Calculated properties

Ge on Ti's site in amorphous Ti42C17N41, mean over sites; r²SCAN (remark: not checked against measurements; a learned potential made the glass; some hops differ from the host atom's; sites were chosen for an easy hop of the host's atom); binding energy to a neighbouring Ti vacancy (positive if they attract): 0.71 eV
Ru on Ti's site in amorphous Ti42Si8N50, mean over sites; PBEsol on r2SCAN geometries (remark: not checked against measurements; a learned potential made the glass; some hops don't start from their lowest state; some hops differ from the host atom's; sites were chosen for an easy hop of the host's atom); binding energy to a neighbouring Ti vacancy (positive if they attract): 0.04 eV
substitutional ruthenium on an titanium site in a-Ti42C17N41, mean value over the sites sampled; RPBE on r2SCAN geometries (remark: not checked against measurements; a learned potential made the glass; sites were chosen for an easy hop of the host's atom); binding energy to a neighbouring Ti vacancy (positive if they attract): 0.08 eV; barrier to hop into a neighbouring Ti vacancy: 1.12 eV; activation energy of the vacancy hop relative to Ti's own (barrier difference less binding): -0.29 eV
substitutional lithium on an titanium site in a-TiN, mean value over the sites sampled; r²SCAN (remark: not checked against measurements; a learned potential made the glass; sites were chosen for an easy hop of the host's atom); binding energy to a neighbouring Ti vacancy (positive if they attract): -0.09 eV
Zr on Ti's site in amorphous Ti42C17N41, mean over sites; RPBE on r2SCAN geometries (remark: not checked against measurements; a learned potential made the glass; some hops differ from the host atom's; sites were chosen for an easy hop of the host's atom); binding energy to a neighbouring Ti vacancy (positive if they attract): 0.20 eV; activation energy of the vacancy hop relative to Ti's own (barrier difference less binding): -0.56 eV
substitutional aluminum on an titanium site in a-Ru50Ti50, mean value over the sites sampled; RPBE on r2SCAN geometries (remark: not checked against measurements; a learned potential made the glass; only 1 site gave a value; sites were chosen for an easy hop of the host's atom); binding energy to a neighbouring Ti vacancy (positive if they attract): 0.08 eV; barrier to hop into a neighbouring Ti vacancy: 1.06 eV
Cu on Ti's site in amorphous TiSi, mean over sites; PBEsol on r2SCAN geometries (remark: not checked against measurements; a learned potential made the glass; some hops differ from the host atom's; sites were chosen for an easy hop of the host's atom); binding energy to a neighbouring Ti vacancy (positive if they attract): -0.11 eV
substitutional aluminum on an titanium site in a-TiSi, mean value over the sites sampled; PBEsol on r2SCAN geometries (remark: not checked against measurements; a learned potential made the glass; some hops differ from the host atom's; sites were chosen for an easy hop of the host's atom); binding energy to a neighbouring Ti vacancy (positive if they attract): -0.05 eV